K2TeCl6 (P21/c) / r2SCAN+rVV10 / elastic constant (C44) 9.7 GPa / elastic constant (C55) 8.6 GPa / elastic constant (C66) 5.6 GPa / elastic constant (C15) 1.1 GPa / elastic constant (C25) -0.8 GPa / elastic constant (C35) -1.4 GPa
Y2GeCl2 (P-3m1, trigonal) / r2SCAN+rVV10 / elastic constant (C11) 93.1 GPa / elastic constant (C12) 25.6 GPa / elastic constant (C13) 16.2 GPa / elastic constant (C33) 31.5 GPa / elastic constant (C44) 13.9 GPa / elastic constant (C14) 0.1 GPa
Sc2Mn12Si7 (P-6, hexagonal) / r2SCAN meta-GGA / elastic constant (C11) 187 GPa / elastic constant (C12) 32.2 GPa / elastic constant (C13) 63.7 GPa / elastic constant (C33) 108 GPa / elastic constant (C44) 92.5 GPa
VFeRh2 (P4/mmm, tetragonal) / r2SCAN meta-GGA / elastic constant (C11) 290 GPa / elastic constant (C12) 163 GPa / elastic constant (C13) 178 GPa / elastic constant (C33) 323 GPa / elastic constant (C44) 133 GPa / elastic constant (C66) 157 GPa
ZrTaVO6 (P42nm) / r2SCAN+U / elastic constant (C11) 284 GPa / elastic constant (C12) 194 GPa / elastic constant (C13) 160 GPa / elastic constant (C33) 433 GPa / elastic constant (C44) 70.3 GPa / elastic constant (C66) 212 GPa
TaPd3Zn2 (P4/mmm) / r2SCAN meta-GGA / elastic constant (C11) 286 GPa / elastic constant (C12) 107 GPa / elastic constant (C13) 155 GPa / elastic constant (C33) 214 GPa / elastic constant (C44) 101 GPa / elastic constant (C66) 53.7 GPa
V2CrCoIr2Al2 (P-4m2) / r2SCAN meta-GGA / elastic constant (C11) 380 GPa / elastic constant (C12) 88.5 GPa / elastic constant (C13) 157 GPa / elastic constant (C33) 320 GPa / elastic constant (C44) 148 GPa / elastic constant (C66) 87.4 GPa
Cs2CrF6 (Fm-3m, cubic) / r2SCAN+U / elastic constant (C11) 24.4 GPa / elastic constant (C12) 15.4 GPa / elastic constant (C44) 7.2 GPa
Nb2Fe3Ge (P63/mmc, hexagonal) / r2SCAN meta-GGA / elastic constant (C11) 344 GPa / elastic constant (C12) 128 GPa / elastic constant (C13) 90.4 GPa / elastic constant (C33) 283 GPa / elastic constant (C44) 72.0 GPa
Rb2W2O3(O2)4·3H2O (P-1) / r2SCAN meta-GGA / elastic constant (C45) -2.0 GPa / elastic constant (C46) -3.1 GPa / elastic constant (C56) -1.0 GPa
PdPtAl3 (P3m1, trigonal) / r2SCAN meta-GGA / elastic constant (C11) 253 GPa / elastic constant (C12) 105 GPa / elastic constant (C13) 93.9 GPa / elastic constant (C33) 302 GPa / elastic constant (C44) 79.0 GPa / elastic constant (C14) 7.5 GPa
zinc hexafluoroarsenate (P-1, triclinic) / r2SCAN+rVV10 / elastic constant (C11) 52.7 GPa / elastic constant (C12) 17.4 GPa / elastic constant (C13) 13.0 GPa / elastic constant (C22) 80.8 GPa / elastic constant (C23) 18.7 GPa / elastic constant (C33) 40.7 GPa
Sc5MgIn6 (Immm) / r2SCAN meta-GGA / elastic constant (C11) 124 GPa / elastic constant (C12) 51.3 GPa / elastic constant (C13) 29.7 GPa / elastic constant (C22) 109 GPa / elastic constant (C23) 53.4 GPa / elastic constant (C33) 122 GPa
Ag2TeSeS2 (Cc, monoclinic) / r2SCAN meta-GGA / elastic constant (C46) -4.5 GPa
pseudocubic Si3P4 (P-43m, cubic) / r2SCAN meta-GGA / elastic constant (C11) 137 GPa / elastic constant (C12) 48.8 GPa / elastic constant (C44) 76.9 GPa
SrCaZn4 (Imm2, orthorhombic) / r2SCAN meta-GGA / elastic constant (C44) 22.3 GPa / elastic constant (C55) 28.4 GPa / elastic constant (C66) 13.3 GPa
RhPtIn2 (P4/mmm) / r2SCAN meta-GGA (remark: elastically unstable) / elastic constant (C11) 179 GPa / elastic constant (C12) 184 GPa / elastic constant (C13) 128 GPa / elastic constant (C33) 262 GPa / elastic constant (C44) 63.8 GPa / elastic constant (C66) 72.0 GPa
LaAuO2 (Immm, orthorhombic) / r2SCAN meta-GGA / elastic constant (C11) 123 GPa / elastic constant (C12) 42.9 GPa / elastic constant (C13) 77.9 GPa / elastic constant (C22) 107 GPa / elastic constant (C23) 55.9 GPa / elastic constant (C33) 245 GPa
BaAg2GeSe3S (P1) / r2SCAN+rVV10 / elastic constant (C24) -4.5 GPa / elastic constant (C25) 4.6 GPa / elastic constant (C26) -7.3 GPa / elastic constant (C34) -6.5 GPa / elastic constant (C35) 8.9 GPa / elastic constant (C36) -3.5 GPa
YAgAl3 (I-4m2, tetragonal) / r2SCAN meta-GGA / elastic constant (C11) 136 GPa / elastic constant (C12) 49.2 GPa / elastic constant (C13) 58.9 GPa / elastic constant (C33) 163 GPa / elastic constant (C44) 57.5 GPa / elastic constant (C66) 49.8 GPa
Pd5GeSi (P4/mmm) / r2SCAN meta-GGA / elastic constant (C11) 245 GPa / elastic constant (C12) 164 GPa / elastic constant (C13) 132 GPa / elastic constant (C33) 256 GPa / elastic constant (C44) 74.5 GPa / elastic constant (C66) 95.1 GPa
Zn2ScSbO6 (R3, rhombohedral) / r2SCAN meta-GGA / elastic constant (C15) -8.1 GPa
Ba4SrIn2 (R-3m, rhombohedral) / r2SCAN meta-GGA / elastic constant (C11) 27.2 GPa / elastic constant (C12) 17.3 GPa / elastic constant (C13) 7.8 GPa / elastic constant (C33) 32.3 GPa / elastic constant (C44) 11.2 GPa / elastic constant (C14) -0.9 GPa
Ta2Pd3 (I4/mmm, tetragonal) / r2SCAN meta-GGA / elastic constant (C11) 338 GPa / elastic constant (C12) 113 GPa / elastic constant (C13) 166 GPa / elastic constant (C33) 293 GPa / elastic constant (C44) 104 GPa / elastic constant (C66) 28.7 GPa
Ca2Mg3Pt2 (C2/m) / r2SCAN meta-GGA / elastic constant (C46) 1.4 GPa
Mg2Cd2TeSe3 (C2) / r2SCAN+rVV10 / elastic constant (C44) 22.1 GPa / elastic constant (C55) 13.4 GPa / elastic constant (C66) 22.1 GPa / elastic constant (C15) -6.7 GPa / elastic constant (C25) 0.0 GPa / elastic constant (C35) 6.4 GPa
Li3Zn2Sn4 (P63/mmc) / r2SCAN meta-GGA / elastic constant (C11) 91.1 GPa / elastic constant (C12) 33.3 GPa / elastic constant (C13) 18.0 GPa / elastic constant (C33) 94.3 GPa / elastic constant (C44) 26.4 GPa
Mg5ZnO6 (C2/m, monoclinic) / r2SCAN meta-GGA / elastic constant (C44) 110 GPa / elastic constant (C55) 110 GPa / elastic constant (C66) 128 GPa / elastic constant (C15) 24.3 GPa / elastic constant (C25) -23.7 GPa / elastic constant (C35) 0.2 GPa
SrCa3Ni2 (C2/m, monoclinic) / r2SCAN+rVV10 / elastic constant (C44) 16.4 GPa / elastic constant (C55) 11.6 GPa / elastic constant (C66) 12.2 GPa / elastic constant (C15) 6.4 GPa / elastic constant (C25) -1.9 GPa / elastic constant (C35) 2.2 GPa
In3TaO7 (P-1) / r2SCAN meta-GGA / elastic constant (C45) 26.2 GPa / elastic constant (C46) -8.9 GPa / elastic constant (C56) 15.0 GPa
C24H18Cl4N2O8 (P-1) / r2SCAN+rVV10 / elastic constant (C45) 4.6 GPa / elastic constant (C46) 3.5 GPa / elastic constant (C56) -1.8 GPa
yttrium metaphosphate (C2221, orthorhombic) / r2SCAN meta-GGA / elastic constant (C11) 169 GPa / elastic constant (C12) 79.9 GPa / elastic constant (C13) 34.5 GPa / elastic constant (C22) 175 GPa / elastic constant (C23) 16.8 GPa / elastic constant (C33) 150 GPa